Simulation summary

Formula, Symmetry, Method, G [GPa], Young's modulus E [GPa]
Fe5Nb(PO4)6, R3, r2SCAN+U, 49, 132
tetragonal Ba2ZnGe2OS6, P-421m, r2SCAN+rVV10, 22, 57
tetragonal CuBe2GaS4, I-4, r2SCAN, 53, 134
orthorhombic Ca2BiO2(AsO4), Cmc21, r2SCAN+rVV10, 35, 92
TbZrPt6, P4/mmm, r2SCAN, 90, 236
monoclinic Sc3As2Te, C2/m, r2SCAN, 55, 135
Ni3GaTe2, P63/mmc, r2SCAN+rVV10, 29, 75
TlLaS2, R-3m, r2SCAN+rVV10, 23, 60
ZrMn4Al8, I4/mmm, r2SCAN, 82, 197
tetragonal Ti4NbN4, I4/m, r2SCAN, 155, 389
Ho2Ta2C3, C2/m, r2SCAN, 121, 293
KZn2(BO3)F2, R32, r2SCAN, 24, 59
K3SbO4, P2/c, r2SCAN+rVV10, 24, 64
orthorhombic Sc4AsTe3, Cmmm, r2SCAN, 41, 104
cryolite-type Na3CuF6, -, r2SCAN+U, 28, 72
orthorhombic Rb2Ag2SnTe4, Ibam, r2SCAN+rVV10, 8, 20
monoclinic La3SnTe2, C2/c, r2SCAN+rVV10, 31, 78
orthorhombic CdGeN2, Pna21, r2SCAN+rVV10, 75, 195
monoclinic Ba2NbN3, C2/c, r2SCAN, 31, 81
spinel MnGa2O4, -, r2SCAN, 69, 183
trigonal RbMnIO6, P312, r2SCAN+U, 30, 76
tetragonal CuGaTeO6, P42nm, r2SCAN+U, 105, 269
MgNi4Al3, R-3m, r2SCAN, 74, 190
cubic Ti3Zn3O, Fd-3m, r2SCAN, 96, 237
Li3Cd2In3, R3m, r2SCAN+rVV10, 11, 29
hexagonal Ru3Rh, P63/mmc, r2SCAN, 177, 450
orthorhombic Cr3Mn8Si8, Pnma, r2SCAN, 105, 250
tetragonal LiCd2GaS4, I-42m, r2SCAN, 20, 53
orthorhombic LaMnSi2, Cmcm, r2SCAN, 62, 150
hexagonal Y10Ge3Bi3, P-62m, r2SCAN, 43, 106
tetragonal Ta3W2Mo4, I4/mmm, r2SCAN+rVV10, 114, 299
trigonal Fe2Co3Ga, P-3m1, r2SCAN, 113, 286